Computed values

CHGNet 0.3.0 (machine-learned potential) predicts that AlLa₂O₆Y (R3̄) has a lowest optical-branch frequency at the BZ center (negative for an imaginary mode) of 68.32 cm^-1.